Formula & Space group & System & Functional & Remark & Result \\
\hline
gas-phase reaction AsMe → As + Me & - & - & ωB97M(2)//PBE0-D3(BJ) & - & bond dissociation enthalpy at 298 K 236.3 kJ/mol \\
In-Ga-Zn oxide (amorphous, 2:2:1 metal atomic ratio) & - & Ga atom (bonded to 4 O at 1.81 to 1.91 Å) (the higher in coupling of 2 such), quenched structure 8, no defects & r2SCAN with semicore states & such values missed their lab check; a learned potential made the glass & quadrupole interaction constant C_Q of the ⁷¹Ga nucleus 25.2 MHz \\
NiSi & Pnma & N migration by the interstitial mechanism, at the highest saddle for diffusion along [100], N next to 2 Si and 2 Ni & DFT (r2SCAN) & - & d$_{min}$(N-Si) 1.74 angstrom; d$_{min}$(N-Ni) 1.85 angstrom; shortest distance from N to any Ni site of the undistorted host lattice 1.41 angstrom; N jump distance 0.76 angstrom \\
CCO* on O-precovered Mo(110), 10.7 O nm⁻² & - & periodic surface cell of 1.12 square nanometres & rev-vdW-DF2 & this method missed its lab check on clean surfaces; the layer has a lower arrangement that the search missed & formation energy taking CH$_4$(g), H$_2$O(g) and H$_2$(g) as reference states 2.19 eV; shift in adsorption energy vs. the clean surface (positive if weaker) 0.25 eV \\
amorphous SiO2 with one OH group to six Si (modelled as Si36O75H6) & - & reaction Si-O + H2O → Si-OH + H-O of one molecule with one Si-O bond, at one 1.64 Å bond picked for a low transition state, with the attacked Si bonded to 4 O, and the leaving O to 2 Si at an angle of 120° to the bond & r2SCAN on r2SCAN+rVV10 geometries & not checked against measurements; the glass is a bond-switching model & relative energy ΔE of the reactant complex (free gas + empty glass = 0) -0.38 eV \\
($\bar{1}$11)-oriented monoclinic HfO$_2$ after surface hydroxylation (2.3 × 10¹⁴ terminal and 2.3 × 10¹⁴ bridging OH groups/cm²) & - & Cl atom (in Cl3Hf; bonded to Hf, and to Hf of the surface; Cl-Hf 2.58 Å, Cl-surface Hf 2.73 Å) of the adsorbed product of the step O-H* + HfCl4 → O-HfCl3* + HCl, θ = 0.76 nm⁻² & r2SCAN on r2SCAN+rVV10 geometries & the product may have lower forms & initial-state Bader charge of Cl (no core hole) -0.69 e; final-state Bader charge of Cl, including the core-hole charge 0.04 e; screening electrons gained by the adsorbate with the core hole (Bader count, which overstates charge transfer) 0.22 \\
In-Ga-Zn oxide (amorphous, 5:1:6 metal atomic ratio) & - & O atom (bonded to 4 In; 3.71 Å from the defect) at an O vacancy holding one H (charge -1; as H on metal; the missing O was bonded to 1 In, 1 Ga and 1 Zn; nearest metals In at 1.7 Å, In at 2.0 Å, In at 2.3 Å, Zn at 2.3 Å and Zn at 3.7 Å) & DFT (r2SCAN) & such values missed their lab check; a learned potential made the glass; the structure isn't a minimum in HSE06; metals trap two of the electrons, and in HSE06 such forms are almost never as stable as charge +1 & ¹⁷O quadrupole coupling constant (C_Q) -2.47 MHz; quadrupole asymmetry parameter η 0.30 \\
O_N in an amorphous-HfO$_2$ stack between TaN(001) electrodes carrying 4.8×10¹⁴ additional O per cm² & - & mixed Hf/Ta site (1 Hf, 5 Ta), 0.9 Å from the electrode's outermost plane at interface 1, 8.0×10¹³ cm⁻² & LAK & one site in one model & QTAIM atomic charge of O -1.36 e \\
InGaZnO$_4$ quenched into the amorphous state at 3 K ps⁻¹ & - & Ga atom (bonded to 4 O; 3.79 Å from the defect) at an O vacancy holding one H (charge -1; as H on metal; the missing O was bonded to 2 In and 1 Zn; nearest metals Zn at 1.4 Å, Ga at 1.5 Å, In at 2.4 Å, Zn at 2.9 Å and Zn at 3.5 Å) & HSE06 on r2SCAN geometries & such values missed their lab check; a learned potential made the glass; metals trap two of the electrons, and in HSE06 such forms are almost never as stable as charge +1 & quadrupole interaction constant C_Q of the ⁷¹Ga nucleus 12.9 MHz \\
adsorbate-free Ru(0001) & - & surface Ru atom (bonded to 9 Ru, and to C of the adsorbate; 0.1 Å above the adsorbate-free surface's top heavy atom; one of 2 alike) beside the adsorbed product of the step ZnEt* → Zn* + Et* (earlier: ZnEt2 dissociates at its bond to Et), θ = 0.99 nm⁻² & PBEsol ΔSCF on r2SCAN+rVV10 geometries & its lab check passed, but had no case like this; the product may have lower forms & Ru 3d5/2 core-level binding energy (CLBE, Fermi-level reference, aligned to one measured peak) 279.79 eV; Ru 3d5/2 chemical shift referenced to the substrate's own Ru 3d5/2 line -0.20 eV \\
an isolated pair of neutral Na and Ru atoms & - & lowest electronic state found, spin-unrestricted & scalar-relativistic MP2 & unlike r2SCAN's & net number of unpaired spins at a separation of 0.6 Å 3; net number of unpaired spins at a separation of 0.9 Å 3 \\
aqueous cleavage of the Si-O bond of SiF2-O in the ring SiF2O(SiH2O)3 (a cluster model of SiO2) by water (helped by H3PO4) & - & 3 extra explicit H2O, [etchant] = 1 M, associative pathway & PBE0-D3(BJ)/SMD//B3LYP-D4 & this method missed its lab check & Gibbs free energy barrier at 25 °C (largest rise from the reactants or any preceding minimum) 52.4 kJ/mol; log10 of the per-bond transition state theory rate in s⁻¹ at 25 °C in 1 M etchant 3.6 \\
substitutional Se on the Hf site in freestanding 1T-HfSe$_2$ monolayer & - & - & r2SCAN+rVV10 & depends on the cell's size; not checked against measurements & formation energy when neutral (from solid Se and hcp Hf) 5.40 eV; zero-charge formation energy in Hf-rich growth conditions 7.60 eV; zero-charge formation energy in Se-rich growth conditions 1.00 eV \\
the gas-phase dissociation MoO2(OH)2 → MoO(OH)2 + O & - & - & CCSD(T)//ωB97X-D3(BJ) & not checked against measurements; some of this molecule's thresholds have a large triples correction; a ground state's spin is unsure & bond strength (BDE, 0 K) 6.63 eV \\
magnesium interstitial in amorphous GeO$_2$ & - & ground-state site in each structural model, averaged over models & DFT (r2SCAN) & not checked against measurements; a learned potential made the glass; a charge between them is left out, as it didn't stay on the guest & charge-state transition level (2+/0) referenced to the VBM 2.28 eV \\
gas-phase reaction SiBrI3 → SiI3 + Br & - & - & a collision-limit estimate on PBE0-D3(BJ) with Lindemann falloff & not checked against measurements & upper-limit log10 k (k in s⁻¹) at 300 °C with 100 Pa of N$_2$ as bath gas -14.4 \\